Calculated properties

Within PBEsol, TlVBr6 [F-43m] is found to have a heat of formation of -0.8 eV/atom.
Within BEEF-vdW, Al2 Au6 Ir1 Ni3 [#156] is found to have a heat of formation of 0.0 eV/atom.
Within PBEsol, TaCu3 [Fm-3m] is found to have a heat of formation of 0.1 eV/atom.
Cu1 S2 Se1 Sr1 Y1 [#63] was studied in PBEsol, where its heat of formation equals -1.7 eV/atom.
Within LDA, monoclinic cobalt monogermanide (remark: doubtful: it includes the strain energy of another functional's geometry) is found to have a heat of formation of -0.3 eV/atom.
Within PBEsol, Al1 Nb3 Ru6 Ti2 [#71] is found to have a heat of formation of -0.5 eV/atom.
ordered ScSe0.2S0.8 [#166] was studied in r2SCAN, where its heat of formation equals -2.1 eV/atom.
HfTaS2Se2 [C2/m] was studied in rev-vdW-DF2, where its heat of formation equals -1.2 eV/atom.